Simulation summary

Rb₂CdSe₂O₆ (R3̄m), As substituting for O (As(O)), 1 in every 24 substituted; HSE06; lattice constant a: 5.873 Å; lattice constant c: 20.33 Å; mean distance from the doped site to its nearest neighbour: 2.337 Å; change in volume per atom: 4.799 %
PdAu7 (Fm-3m), Cd substituting for Pd, 1 in 4; r2SCAN; lattice constant a: 8.215 Å; mean distance from the doped site to its 12 nearest neighbours: 2.931 Å; change in volume per atom: 1.063 %
Sc₂Rh₅B₂Ge (P4/mbm), Si substituting for Ge (Si(Ge)), 1 in every 4 substituted; r2SCAN; lattice constant a: 9.128 Å; lattice constant c: 3.138 Å; mean distance from the doped site to its 8 nearest neighbours: 2.561 Å; change in volume per atom: -0.507 %
AlSnO₃ (P3̄1m); r2SCAN; lattice constant a: 4.969 Å; lattice constant c: 6.458 Å; density: 4.659 g/cm³; mean distance to the nearest neighbour: 1.912 Å; shortest distance between two atoms: 1.897 Å
Y₂RuCo (P4/mmm), Fe substituting for Ru (Fe(Ru)), 1 in every 8 substituted; r2SCAN (remark: doubtful: the run may have ended in a false, metastable or unconverged electronic or spin state); lattice constant a: 4.803 Å; lattice constant c: 3.396 Å; mean distance from the doped site to its 8 nearest neighbours: 2.974 Å; change in volume per atom: 2.871 %
Ti₂TaMo₂ (R3̄m); r2SCAN; lattice constant a: 4.507 Å; lattice constant c: 13.99 Å
Hf2Co2Au (P4/mbm); r2SCAN; lattice constant a: 7.018 Å; lattice constant c: 3.169 Å; density: 14.30 g/cm³; mean distance to the nearest neighbour: 2.596 Å; shortest distance between two atoms: 2.557 Å
Sr₂Pt₄Zn₃Al (P4̄m2), Cu substituting for Pt (Cu(Pt)) (site 2 of 3), 12.5% Cu doping; r2SCAN; lattice constant a: 4.271 Å; lattice constant c: 10.61 Å; mean distance from the doped site to its 4 nearest neighbours: 2.495 Å; change in volume per atom: -0.185 %
MgCd₂S₂Te (Cm); HSE06; lattice constant a: 7.385 Å; lattice constant b: 4.264 Å; lattice constant c: 10.55 Å; density: 4.406 g/cm³; mean distance to the nearest neighbour: 2.582 Å; mean distance from Te to its 4 nearest neighbours: 2.764 Å
Sc₄PSe₂S (P2/m); r2SCAN; lattice constant a: 6.535 Å; lattice constant b: 3.772 Å; lattice constant c: 6.641 Å
Co₂AlSi₂ (P3̄m1), As substituting for Co (As(Co)), 1 in every 12 substituted; r2SCAN; lattice constant a: 3.961 Å; lattice constant c: 4.587 Å; mean distance from the doped site to its 11 nearest neighbours: 2.619 Å; change in volume per atom: 3.571 %
Mn₂IrCo₂NiGa₂ (P4̄m2), Fe substituting for Ni (Fe(Ni)), 1 in every 4 substituted; PBEsol; lattice constant a: 4.078 Å; lattice constant c: 5.754 Å; mean distance from the doped site to its 8 nearest neighbours: 2.445 Å; change in volume per atom: -0.521 %
Mn₂SnS₆ (C2/m); r2SCAN+rVV10; lattice constant a: 13.09 Å; lattice constant b: 3.482 Å; lattice constant c: 8.170 Å; density: 3.894 g/cm³; mean distance to the nearest neighbour: 2.369 Å; β of the conventional cell: 105.4 °
francium astatide (FrAt) (Pm3̄m); HSE06; lattice constant a: 4.804 Å; density: 6.487 g/cm³; mean distance to the nearest neighbour: 4.160 Å; shortest distance between two atoms: 4.160 Å
potassium auride (KAu) (Pm3̄m); r2SCAN; lattice constant a: 3.929 Å; density: 6.465 g/cm³; mean distance to the nearest neighbour: 3.402 Å; mean distance from K to its 8 nearest neighbours: 3.402 Å
LiRuO₃ (Pnma); r2SCAN; lattice constant a: 5.178 Å; lattice constant b: 7.270 Å; lattice constant c: 4.991 Å; density: 5.515 g/cm³; mean distance to the nearest neighbour: 1.924 Å; shortest distance between two atoms: 1.919 Å